Within optB88-vdW//rev-vdW-DF2, Mo((CH3)3CN)2Cl2 adsorbed on Mo(110) precovered with 6.8 N per nm² (1.75 nm² cell) (remark: the same calculation in rev-vdW-DF2 missed its lab check on clean surfaces; the surface itself rearranges; the layer rearranges into a higher form than its reference, and a lower one may exist; it may split as it lands; an adsorbed state may be short-lived) is found to have a change in adsorption energy from the clean surface (positive if weaker) of 2.14 eV. RhCl(PF3)2(ads) on C2H5-precovered Rh(111) with a C2H5 areal density of 5.1 × 10^14 cm⁻² (lateral cell area: 1.57 nm²) was studied in optB88-vdW//rev-vdW-DF2 (remark: the same calculation in rev-vdW-DF2 missed its lab check on clean surfaces; it may split as it lands), where its change in adsorption energy from the clean surface (positive if weaker) equals 1.46 eV.